Computed values

In-Ga-O in the amorphous phase (In:Ga at. ratio 1:5), H atom (of a hydroxyl; nearest O at 0.973 and 1.90 Å; its O has Ga at 2.02 Å (which has 5 O), Ga at 2.03 Å (5 O)) at interstitial H (charge -1; as a hydroxyl; nearest metals Ga at 2.3 Å, Ga at 2.5 Å, Ga at 2.6 Å, Ga at 2.7 Å and Ga at 2.9 Å) / HSE06 on r2SCAN geometries (remark: such values missed their lab check, which had only other elements; a learned potential made the glass; metals trap two of the electrons, and in HSE06 such forms are almost never as stable as charge +1; includes a lasting rearrangement of the glass) / C_Q(²H): 0.270 MHz / EFG asymmetry parameter η: 0.05
InGaZnO₄ (amorphous, quench rate = 270 K/ps), H atom (neighbours Zn at 1.70 Å (which has 3 O), Zn at 1.73 Å (3 O), Zn at 2.21 Å (4 O); nearest O at 2.60 and 2.62 Å) at an O vacancy holding one H (charge -1; as H on metal; the missing O was bonded to 1 In, 1 Ga and 2 Zn; nearest metals Ga at 1.7 Å, Zn at 1.9 Å, In at 2.1 Å, Zn at 2.2 Å and Zn at 3.4 Å) / HSE06 on r2SCAN geometries (remark: such values missed their lab check, which had only other elements; a learned potential made the glass; metals trap two of the electrons, and in HSE06 such forms are almost never as stable as charge +1) / C_Q(²H): 0.065 MHz / EFG asymmetry parameter η: 0.06
In-Ga-O in the amorphous phase (In:Ga at. ratio 3:1), H atom (of a hydroxyl; nearest O at 0.987 and 1.56 Å; its O has Ga at 1.99 Å (which has 6 O), In at 2.13 Å (4 O)) at interstitial H (charge -1; as a hydroxyl; nearest metals Ga at 2.7 Å, Ga at 2.7 Å, In at 2.8 Å, In at 2.8 Å and Ga at 3.2 Å) / r2SCAN meta-GGA (remark: such values missed their lab check, which had only other elements; a learned potential made the glass; metals trap two of the electrons, and in HSE06 such forms are almost never as stable as charge +1; includes a lasting rearrangement of the glass) / C_Q(²H): 0.213 MHz / EFG asymmetry parameter η: 0.09
amorphous Ga-Zn oxide (Ga:Zn = 5:1), H atom (of a hydroxyl; nearest O at 0.997 and 1.57 Å; its O has Ga at 1.88 Å (which has 4 O), Ga at 1.91 Å (5 O)) at interstitial H (charge +1; as a hydroxyl; nearest metals Ga at 2.5 Å, Ga at 2.6 Å, Ga at 2.6 Å, Ga at 2.7 Å and Ga at 3.3 Å) / HSE06 on r2SCAN geometries (remark: such values missed their lab check, which had only other elements; a learned potential made the glass; includes a lasting rearrangement of the glass) / C_Q(²H): 0.194 MHz / EFG asymmetry parameter η: 0.05
amorphous indium gallium zinc oxide with an atomic ratio of In:Ga:Zn = 1:3:6, H atom (neighbours Zn at 1.66 Å (which has 3 O), Zn at 1.67 Å (3 O); nearest O at 2.82 and 2.94 Å) at an O vacancy holding two H (charge 0; as two H on metals; the missing O was bonded to 4 Zn; nearest metals Zn at 1.8 Å, Zn at 2.1 Å, Zn at 2.4 Å, Zn at 2.8 Å and Ga at 3.4 Å) / HSE06 on r2SCAN geometries (remark: such values missed their lab check, which had only other elements; a learned potential made the glass) / C_Q(²H): 0.066 MHz / EFG asymmetry parameter η: 0.46
amorphous In-Zn oxide (In:Zn = 1:5), H atom (of a hydroxyl; nearest O at 0.997 and 1.73 Å; its O has Zn at 1.99 Å (which has 4 O), Zn at 2.15 Å (4 O), Zn at 2.18 Å (5 O)) at interstitial H (charge +1; as a hydroxyl; nearest metals Zn at 2.2 Å, Zn at 2.4 Å, Zn at 2.6 Å, Zn at 2.7 Å and In at 2.8 Å) / HSE06 on r2SCAN geometries (remark: such values missed their lab check, which had only other elements; a learned potential made the glass) / C_Q(²H): 0.205 MHz / EFG asymmetry parameter η: 0.04
amorphous indium gallium zinc oxide with an atomic ratio of In:Ga:Zn = 10:1:1, H atom (of a hydroxyl; nearest O at 0.975 and 2.35 Å; its O has In at 2.30 Å (which has 6 O), In at 2.31 Å (6 O)) at interstitial H (charge -1; as a hydroxyl; nearest metals In at 2.7 Å, In at 2.8 Å, Zn at 2.9 Å, In at 3.2 Å and In at 3.3 Å) / r2SCAN meta-GGA (remark: such values missed their lab check, which had only other elements; a learned potential made the glass; it may ionize in a larger cell; metals trap two of the electrons, and in HSE06 such forms are almost never as stable as charge +1) / C_Q(²H): 0.280 MHz / EFG asymmetry parameter η: 0.06
amorphous indium gallium zinc oxide with an atomic ratio of In:Ga:Zn = 3:2:1, H atom (of a hydroxyl; nearest O at 0.974 and 1.90 Å; its O has Ga at 1.96 Å (which has 5 O), In at 2.21 Å (5 O), In at 2.46 Å (6 O)) at an O vacancy holding two H (charge +2; as one H on metal and a hydroxyl; the missing O was bonded to 2 In and 2 Ga; nearest metals Ga at 1.7 Å, In at 2.3 Å, In at 2.4 Å, Ga at 2.6 Å and In at 3.5 Å) / LAK on r2SCAN geometries (remark: such values missed their lab check, which had only other elements; a learned potential made the glass) / C_Q(²H): 0.266 MHz / EFG asymmetry parameter η: 0.09
amorphous Ga-Zn oxide (Ga:Zn = 1:1), H atom (neighbours Ga at 1.61 Å (which has 3 O), Zn at 1.95 Å (3 O); nearest O at 2.84 and 2.88 Å) at an O vacancy holding two H (charge +2; as one H on metal and a hydroxyl; the missing O was bonded to 2 Ga and 1 Zn; nearest metals Ga at 1.8 Å, Zn at 2.2 Å, Ga at 2.9 Å, Zn at 3.1 Å and Ga at 3.2 Å) / HSE06 on r2SCAN geometries (remark: such values missed their lab check, which had only other elements; a learned potential made the glass) / C_Q(²H): 0.076 MHz / EFG asymmetry parameter η: 0.14
amorphous indium gallium zinc oxide with an atomic ratio of In:Ga:Zn = 1:1:4, H atom (neighbours Zn at 1.86 Å (which has 4 O), In at 1.91 Å (5 O), Zn at 2.17 Å (4 O); nearest O at 2.52 and 2.57 Å) at interstitial H (charge -1; as H on metal; nearest metals Zn at 1.9 Å, In at 1.9 Å, Zn at 2.2 Å, Zn at 2.5 Å and Zn at 3.2 Å) / LAK on r2SCAN geometries (remark: such values missed their lab check, which had only other elements; a learned potential made the glass; usually not the lowest form at this charge; includes a lasting rearrangement of the glass) / C_Q(²H): -0.031 MHz / EFG asymmetry parameter η: 0.79
In-Zn-O in the amorphous phase (In:Zn at. ratio 2:1), H atom (of a hydroxyl; nearest O at 0.994 and 1.71 Å; its O has In at 2.11 Å (which has 5 O), In at 2.28 Å (6 O)) at interstitial H (charge +1; as a hydroxyl; nearest metals Zn at 2.5 Å, In at 2.6 Å, In at 2.6 Å, Zn at 2.7 Å and In at 2.8 Å) / LAK on r2SCAN geometries (remark: such values missed their lab check, which had only other elements; a learned potential made the glass) / C_Q(²H): 0.202 MHz / EFG asymmetry parameter η: 0.06
amorphous indium gallium zinc oxide with an atomic ratio of In:Ga:Zn = 2:3:1, H atom (neighbours In at 1.78 Å (which has 4 O); nearest O at 2.49 and 2.62 Å) at an O vacancy holding one H (charge -1; as H on metal; the missing O was bonded to 2 In and 1 Ga; nearest metals In at 1.6 Å, Ga at 2.4 Å, In at 2.4 Å, Ga at 2.8 Å and Zn at 3.1 Å) / HSE06 on r2SCAN geometries (remark: such values missed their lab check, which had only other elements; a learned potential made the glass; metals trap two of the electrons, and in HSE06 such forms are almost never as stable as charge +1) / C_Q(²H): 0.044 MHz / EFG asymmetry parameter η: 0.29
glassy In₂O₃, H atom (neighbours In at 1.91 Å (which has 5 O), In at 1.91 Å (3 O); nearest O at 2.46 and 2.51 Å) at an O vacancy holding two H (charge 0; as two H on metals; the missing O was bonded to 4 In; nearest metals In at 2.1 Å, In at 2.2 Å, In at 2.4 Å, In at 2.9 Å and In at 3.9 Å) / HSE06 on r2SCAN geometries (remark: such values missed their lab check, which had only other elements; a learned potential made the glass) / C_Q(²H): 0.041 MHz / EFG asymmetry parameter η: 0.60
amorphous In-Zn oxide (In:Zn = 5:1), H atom (neighbours In at 1.87 Å (which has 5 O), In at 1.99 Å (4 O); nearest O at 2.43 and 2.67 Å) at an O vacancy with one H 3.7 Å away (charge -1; as H on metal; the missing O was bonded to 3 In; the metals nearest to the vacant site are In at 1.9 Å, In at 2.0 Å, In at 2.4 Å, In at 2.7 Å and Zn at 4.0 Å) / LAK on r2SCAN geometries (remark: such values missed their lab check, which had only other elements; a learned potential made the glass; the structure isn't a minimum in HSE06; it may ionize in a larger cell; metals trap two of the electrons, and in HSE06 such forms are almost never as stable as charge +1) / C_Q(²H): 0.038 MHz / EFG asymmetry parameter η: 0.89
amorphous indium gallium zinc oxide with an atomic ratio of In:Ga:Zn = 1:4:1, H atom (neighbours Zn at 1.72 Å (which has 4 O), Ga at 1.78 Å (4 O); nearest O at 2.57 and 2.66 Å) at an O vacancy holding two H (charge +2; as one H on metal and a hydroxyl; the missing O was bonded to 1 In, 1 Ga and 1 Zn; nearest metals Ga at 2.1 Å, Zn at 2.2 Å, In at 2.7 Å, Ga at 2.8 Å and Zn at 3.1 Å) / r2SCAN meta-GGA (remark: such values missed their lab check, which had only other elements; a learned potential made the glass) / C_Q(²H): 0.054 MHz / EFG asymmetry parameter η: 0.32
In-Ga-O in the amorphous phase (In:Ga at. ratio 1:1), H atom (neighbours In at 1.86 Å (which has 4 O), In at 1.97 Å (5 O); nearest O at 2.64 and 2.74 Å) at an O vacancy holding one H (charge -1; as H on metal; the missing O was bonded to 4 In; nearest metals In at 2.0 Å, In at 2.1 Å, In at 2.3 Å, In at 2.4 Å and In at 3.8 Å) / LAK on r2SCAN geometries (remark: such values missed their lab check, which had only other elements; a learned potential made the glass; it may ionize in a larger cell; metals trap two of the electrons, and in HSE06 such forms are almost never as stable as charge +1) / C_Q(²H): 0.049 MHz / EFG asymmetry parameter η: 0.45